Simulation summary

At the r2SCAN meta-GGA level, Ca3Ag2Ga9 (Immm, no. 71) shows a calculated density of 5.94 g/cm³, a decomposition energy ΔEd (compound minus competing phases) of 1 meV/atom, an atomisation energy per atom of 3.11 eV/atom and a N(EF) of 0.17 per eV per atom.
At the r2SCAN meta-GGA level, Hf2TaB6 (P6/mmm) shows a calculated density of 11.58 g/cm³, a decomposition energy ΔEd (compound minus competing phases) of 14 meV/atom and a N(EF) of 0.18 per eV per atom.
Experimentally, Cu2CdSiTe4 (I-42m) has a density of 5.8811 g/cm³ (tetragonal, calculated from X-ray cell). According to r2SCAN+rVV10, stannite Cu2CdSiTe4 (I-42m) has a calculated density of 5.86 g/cm³, a decomposition energy ΔEd (compound minus competing phases) of 8 meV/atom and an atomisation energy per atom of 3.26 eV/atom.
At the r2SCAN meta-GGA level, Nd2Pt8Si (Amm2, no. 38) shows a calculated density of 15.36 g/cm³, a decomposition energy ΔEd (compound minus competing phases) of -25 meV/atom and a N(EF) of 0.42 per eV per atom.
According to r2SCAN meta-GGA, spinel Co2GeO4 has a calculated density of 5.88 g/cm³ and an atomisation energy per atom of 4.96 eV/atom.
According to r2SCAN meta-GGA, Sr3CaSi8 (R32, no. 155) has a calculated density of 3.20 g/cm³, a decomposition energy ΔEd (compound minus competing phases) of 15 meV/atom, an atomisation energy per atom of 4.14 eV/atom and a N(EF) of 0.15 per eV per atom.
At the r2SCAN meta-GGA level, LiCaAl3N4 (I41/a) shows a calculated density of 3.07 g/cm³, a decomposition energy ΔEd (compound minus competing phases) of 11 meV/atom and an atomisation energy per atom of 5.13 eV/atom.
At the r2SCAN meta-GGA level, Sc3GeAs2 (Immm) shows a calculated density of 4.79 g/cm³, a decomposition energy ΔEd (compound minus competing phases) of 96 meV/atom, an atomisation energy per atom of 4.87 eV/atom and a N(EF) of 0.32 per eV per atom.
Experiment gives La6BO6N3 (orthorhombic, Cmcm) a density of 6.437 g/cm³ (calculated from X-ray cell). According to r2SCAN meta-GGA, La6BO6N3 (Cmc21, no. 36) has a calculated density of 6.47 g/cm³, a decomposition energy ΔEd (compound minus competing phases) of -20 meV/atom and an atomisation energy per atom of 6.74 eV/atom.
According to r2SCAN meta-GGA, NaI3O8 (P-4, no. 81) has a calculated density of 4.61 g/cm³, a decomposition energy ΔEd (compound minus competing phases) of -16 meV/atom and an atomisation energy per atom of 2.84 eV/atom.
At the r2SCAN+rVV10 level, In4BiP3 (Amm2, no. 38) shows a calculated density of 5.59 g/cm³, a decomposition energy ΔEd (compound minus competing phases) of 76 meV/atom, an atomisation energy per atom of 3.17 eV/atom and a N(EF) of 0.02 per eV per atom.
Measurements on SrNb2O6 (monoclinic, P21/c) find a density of 5.11 g/cm³ (298 K). According to r2SCAN meta-GGA, SrNb2O6 (C2221) has a calculated density of 5.19 g/cm³, a decomposition energy ΔEd (compound minus competing phases) of 49 meV/atom and an atomisation energy per atom of 6.60 eV/atom.